Simulation summary

reaction N2* → 2 N* on Si-terminated NbSi2(10-12) precovered with 5.9 N per nm², 1.53 nm² cell | optB88-vdW//rev-vdW-DF2 (remark: the same calculation in rev-vdW-DF2 missed its lab check on clean surfaces' barriers; the surface itself rearranges; counts from the reactant's rearranged layer) | energy of the transition state relative to the gas-phase reactant 0.53 eV | energy of the transition state less that on the clean surface, both relative to the gas 0.41 eV
a-InGaZnO (In:Ga:Zn = 4:1:1), In atom (bonded to 6 O; to 5 O without the defect; 3.29 Å from the defect) at an O vacancy (charge +2; the missing O was bonded to 2 In and 1 Zn; nearest metals Zn at 1.9 Å, In at 1.9 Å, In at 2.3 Å, In at 3.1 Å and In at 3.2 Å) | r²SCAN (remark: such values missed their lab check, which had only other elements; a learned potential made the glass) | quadrupole coupling C_Q of ¹¹⁵In 85 MHz | field-gradient asymmetry η 0.72
luzonite Ga3AlAs4 in P-43m, interstitial P, an ordered alloy | r²SCAN | distance from the P atom to its nearest neighbour, Ga (charge +1) 2.24 Å | distance from the P atom to its nearest neighbour, As (charge 0) 2.23 Å | distance from the P atom to its nearest neighbour, Ga (charge -1) 2.24 Å
solid Sc₂O₃ in Ia-3, etch reaction 1/2 Sc2O3(s) + 3 Hhfac(g) → Sc(hfac)3(g) + 1.5 H2O(g) | r2SCAN+rVV10 (remark: the last uptake includes an O atom's return to its site) | overall reaction energy per atom removed -0.52 eV
amorphous ternary oxide containing indium and zinc in a mole ratio of 2 to 1, Zn atom (bonded to 4 O; 2.93 Å from the defect) at interstitial H (charge -1; as H on metal; nearest metals Zn at 1.6 Å, Zn at 1.8 Å, Zn at 2.9 Å, In at 2.9 Å and In at 3.1 Å) | r²SCAN (remark: such values missed their lab check; a learned potential made the glass; usually not the lowest form at this charge) | quadrupole coupling C_Q of ⁶⁷Zn -10.2 MHz | field-gradient asymmetry η 0.76
reaction RhF5* → RhF4* + F* on Si-terminated MnP-type RhSi(011) (axes b < a < c) precovered with 7.6 F per nm², 1.58 nm² cell | r2SCAN+rVV10//rev-vdW-DF2 (remark: the same calculation in rev-vdW-DF2 missed its lab check on clean surfaces' barriers; the surface itself rearranges; an adsorbed state may be short-lived; the layer rearranges into a higher form than its reference, and a lower one may exist; the search may have missed a lower arrangement of the layer) | reverse activation barrier from the separately adsorbed products 3.78 eV
cleavage of the Si–Si bond in the Si cluster model Si(OH)₃-SiH₂SiH₃ by aqueous OH⁻, 3 further explicit waters, etchant at 1 mol/L, associative path | LC-ωPBE-D3(BJ)/SMD//B3LYP-D4 (remark: this method missed its lab check; the change with temperature is unreliable) | log10 of the Eyring rate per bond in s⁻¹ (80 °C, 1 mol/L of etchant) 5.3
monoclinic ZrO₂ in P2₁/c, Ge_Zr-Si_Zr pair, charge +1, spin 1/2, about C1 symmetry, nucleus: Zr with 7 O at 2.04 to 2.27 Å, 2.25 Å from the atom with the most spin | r2SCAN on HSE06 geometries | net spin on the atom (in its Voronoi cell) -0.004 electrons
Mo₃Si in Pm3̄n, Pᵢ, another low site, P next to 1 Si and 5 Mo, 1.42 Å from the nearest ideal Si site | r2SCAN+rVV10 on rescaled r2SCAN geometries (remark: not checked against measurements) | relative energy (above r2SCAN's most stable site, which has P next to 1 Si and 3 Mo, host Si displaced off the lattice sites; without zero-point energy) 0.00 eV
ferroelectric LiNbO₃, Kᵢ | HSE (remark: a lower state may be missing; the host's gap is unsure; the guest may have taken a host atom's site; this method missed its lab check) | transition level above valence band (+1/0) 4.37 eV | transition level below conduction band (+1/0) 0.76 eV
diamond cubic Si in Fd3̄m, Zn_Si-Niᵢ pair, charge 0, spin 1, about C3v symmetry, nucleus: Si with 4 Si at 2.35 to 2.37 Å, 4.3 Å from the atom with the most spin, mean of 6 alike | PBEsol on HSE06 geometries (remark: the ground state is unsure) | net spin on the atom (in its Voronoi cell) 0.029 electrons
short-circuited W(110)/wurtzite Al₀.₆₇Sc₀.₃₃N(0001)/W(110) capacitor, 8 cation planes thick, ordered alloy with zigzag chains of the rarer cation, bcc W strained to fit the film, abrupt single-domain model, with 2/3 N added for each outermost cation at its top interface, polarized away from the top interface, planes counted from the interface that the polarization points away from | r2SCAN+rVV10 (remark: not checked against measurements; an electrode reconstructed) | density of states at the Fermi level in cation plane 1 0.014 per eV per cation | density of states at the Fermi level in cation plane 2 0.0015 per eV per cation | density of states at the Fermi level in cation plane 3 0.00016 per eV per cation | density of states at the Fermi level in cation plane 4 7.4e-05 per eV per cation | density of states at the Fermi level in cation plane 5 0.00029 per eV per cation | density of states at the Fermi level in cation plane 6 0.0013 per eV per cation